Formula	Symmetry	System	Method	Unit cell dimension a [Å]	b-axis length [Å]	c-axis lattice parameter [Å]	Calculated density [g/cc]	Mean nearest-neighbour distance [Å]	Minimum first-shell coordination distance d_min of Ti [Å]
HfZr2TiN4	Pmm2	+1.5% uniaxial strain along [100]	DFT (PBE)	3.234	4.504	6.338	8.361	2.229	2.200